Simulation summary

compound; system; theory; remark; binding energy Eb of the hafnium 4f7/2 level with respect to the vacuum level of the surface without adsorbates (calibrated to one measured line) [eV]
monoclinic HfO2(-111) hydroxylated to 2.3 bridged and 2.3 terminal OH groups/nm²; "surface Hf atom (bonded to 6 O, and to O of the adsorbate; 2.0 Å below the adsorbate-free surface's top heavy atom) beside intact adsorbed hexafluoroacetylacetone (enol), surface coverage 0.76 nm⁻²"; r2SCAN ΔSCF on r2SCAN+rVV10 geometries; "its lab check passed, but had no case like this; its calibration, in a metal, may not carry over; at best metastable, as a reacted form is lower; a bond of the surface opens; less sure for a transition metal in a compound"; 21.39